Simulation summary

RbLu₅Te₈ (C2/m, no. 12) by r²SCAN+rVV10 → nearest-neighbour bond length d(Lu–Te) 2.95 Å, nearest-neighbour bond length d(Rb–Te) 3.93 Å
KMnHP₃O₁₀ (P-1, no. 2) by r²SCAN+U → nearest-neighbour bond length d(H–O) 1.20 Å, nearest-neighbour bond length d(P–O) 1.48 Å, nearest-neighbour bond length d(Mn–O) 1.90 Å, nearest-neighbour bond length d(K–O) 2.73 Å
Ba₂LaCu₂NbO₈ (I4/mcm, no. 140) by r²SCAN+U → nearest-neighbour bond length d(Nb–O) 1.96 Å, nearest-neighbour bond length d(Cu–O) 1.99 Å, nearest-neighbour bond length d(La–O) 2.52 Å, nearest-neighbour bond length d(Ba–O) 2.83 Å
Zr6Zn5In (Immm) by DFT-r2SCAN → nearest-neighbour bond length d(Zr–Zn) 2.86 Å, nearest-neighbour bond length d(Zr–In) 2.97 Å
Ni₈Au (I4/mmm, no. 139) by DFT-r2SCAN → d_NN(Ni–Ni) 2.39 Å, nearest-neighbour bond length d(Ni–Au) 2.58 Å
Ba₂NiPo₃O₁₂ (R-3m, no. 166) by DFT-r2SCAN → nearest-neighbour bond length d(Ni–O) 1.91 Å, nearest-neighbour bond length d(Po–O) 2.01 Å, nearest-neighbour bond length d(Ba–O) 2.93 Å
Fe₃Co₃Ge₂ (Pmmm, no. 47) by DFT-r2SCAN → nearest-neighbour bond length d(Co–Ge) 2.47 Å, nearest-neighbour bond length d(Fe–Co) 2.47 Å, d_NN(Fe–Fe) 2.47 Å
Mg2CrPd8 (C2/m) by DFT-r2SCAN → nearest-neighbour bond length d(Mg–Pd) 2.67 Å, nearest-neighbour bond length d(Cr–Pd) 2.71 Å, d_NN(Pd–Pd) 2.74 Å